Task: estimate the RPBE ΔSCF on r²SCAN+rVV10 geometries result for a surface Mo atom (bonded to 2 O and 10 Mo, and to Br of the adsorbate; 1.1 Å below the adsorbate-free surface's top heavy atom) beside reacted HBr (split into Br (on Mo) and H (on Mo)) on Mo(110)-(2×1) with 0.5 ML of O in threefold hollow sites (adsorbed at an areal density of 0.89/nm²) (remark: other products may be lower).
Answer: core-level Mo 3d5/2 binding energy (from the Fermi level, calibrated to one measured line) 228.28 eV and core-level Mo 3d5/2 binding-energy shift (relative to the substrate's own line) 0.38 eV